Simulation summary

crystal	space group	system	theory	remark	result
SiH<sub>3</sub>N(CH<sub>3</sub>)<sub>2</sub> adsorbed on silicon-terminated IrSi(011) (lattice axes b < a < c) with a precoverage of 7.6 Cl per nm²	-	lateral cell area: 1.57 nm²	rev-vdW-DF2	it may split as it lands	net Bader charge on the adsorbate 0.21 e; work function change on adsorption -0.52 eV; highest harmonic wavenumber of the adsorbate 3022 cm-1
amorphous In-Zn mixed oxide with a molar In-to-Zn ratio of 1:2	-	Zn atom (bonded to 4 O; 2.46 Å from the defect) at an O vacancy holding two H (charge 0; as two H on metals; the missing O was bonded to 2 In and 1 Zn; nearest metals Zn at 1.8 Å, In at 1.9 Å, In at 2.4 Å, In at 3.1 Å and Zn at 3.6 Å)	HSE06 on r²SCAN geometries	such values missed their lab check; a learned potential made the glass	quadrupole coupling C_Q of ⁶⁷Zn -19.2 MHz
amorphous indium gallium tin oxide (In:Ga:Sn = 4:1:1 in atomic ratio) with interstitial hydrogen	-	O-In1Sn2 sites, averaged	DFT-r2SCAN	a learned potential made the glass; not checked against measurements	energy relative to the average O site (charge +1) 0.03 eV
alpha-aluminium oxide	#167	Sc at the Al position, charge +1, spin 1/2, about C1 symmetry, nucleus: Al with 5 O at 1.78 to 1.97 Å, 2.4 Å from the atom with the most spin	r²SCAN on HSE06 geometries	-	quadrupole coupling eQVzz/h of ²⁷Al 5.94 MHz; net spin on the atom (in its Voronoi cell) 0.000 electrons